Calculated properties

AM05 gives a (110) slab of CsCl-type nickel monoaluminide (8.1 Å film) (remark: doubtful: it includes the strain energy of another functional's geometry) a surface energy of 2.0 J/m2.
GGA-PBEsol predicts that a (110) slab of chalcopyrite MgSnAs2 (6.5 Å film) has a surface energy of 0.6 J/m2.
GGA-PBE gives a (010) slab of SnGe2Te3 (#8) (8.5 Å film) (remark: doubtful: it includes the strain energy of another functional's geometry) a surface energy of 0.2 J/m2.
rVV10 gives a (010) slab of GeSc2SeTe3 (#44) (8.6 Å film) (remark: doubtful: it includes the strain energy of another functional's geometry) a surface energy of 0.4 J/m2.
GGA-PBE gives a (10-10) slab of wurtzite indium antimonide (8.1 Å film) a surface energy of 0.3 J/m2.
PET-MAD-S 1.6 (machine-learned potential) predicts that a (110) slab of BeZnSe2 (#122) (3.9 Å film) has a surface energy of 0.4 J/m2.
PET-OMat-S (machine-learned potential) gives a (110) slab of Fe2CuNi (#123) (7.1 Å film) a surface energy of 2.2 J/m2.
GGA-PBEsol predicts that the (11-20) surface of Cd5S2SeTe2 (R3m) (8.7 Å film) has a surface energy of 0.3 J/m2.